Nb1 Si1 V1 (Pnma, No. 62)
functional: DFT-r2SCAN
remark: metallic, and in good metals electrons carry most of the heat
Pugh ratio (K/G): 1.66
longitudinal sound velocity: 7.58 km/s
transverse sound velocity: 4.38 km/s
vm: 4.87 km/s
Debye temperature: 592 K
κL,min: 1.5 W m-1 K-1

CsYAs2S7 (C2)
functional: r2SCAN+rVV10
electric field gradient (EFG) Vzz at cesium nuclei: 4.54 ×10²¹ V/m²
η of the EFG at Cs: 0.50
magnitude of the Cs quadrupole coupling constant: 0.377 MHz
highest zero-field quadrupole resonance frequency of the Cs nuclei: 0.079 MHz
electric field gradient (EFG) Vzz at yttrium nuclei: 1.97 ×10²¹ V/m²
η of the EFG at Y: 0.98

Bi2 Rh1 (P2_1/c, No. 14)
functional: DFT-r2SCAN
stiffness matrix element C44: 40.4 GPa
stiffness matrix element C55: 36.6 GPa
stiffness matrix element C66: 61.0 GPa
stiffness matrix element C15: 6.7 GPa
stiffness matrix element C25: -13.4 GPa
stiffness matrix element C35: -19.2 GPa

Ca1 Cu1 S2 Te1 Y1 (Cmcm, No. 63)
functional: DFT-r2SCAN
electric field gradient (EFG) Vzz at sulfur nuclei: 3.54 ×10²¹ V/m²
η of the EFG at S: 0.44
magnitude of the S quadrupole coupling constant: 5.94 MHz
highest zero-field quadrupole resonance frequency of the S nuclei: 3.06 MHz

Mo5P4 (I4/m)
functional: DFT-r2SCAN
plasma frequency: 3.57 eV
vF,rms: 4.64 ×10⁵ m/s
ρ0 × λ: 18.4 ×10⁻¹⁶ Ω m²
plasma frequency along the direction where it is lowest: 2.43 eV
largest intraband plasma frequency: 5.14 eV
ρλ product along the best axis: 8.83 ×10⁻¹⁶ Ω m²

Sc8 Se3 Si1 Te4 (R-3m, No. 166)
functional: DFT-r2SCAN
shortest Sc–Si distance: 2.63 Å
shortest Sc–Se distance: 2.71 Å
shortest Sc–Te distance: 2.96 Å

Ge2 Pt6 Si1 (P-62m, No. 189)
functional: DFT-r2SCAN
CIE L*: 81
redness (a*): -3
b*: 4
C* (CIELAB color): 5

Cu2 Mn3 O8 (C2/m, No. 12)
functional: r2SCAN+U
formation enthalpy: -1.52 eV atom⁻¹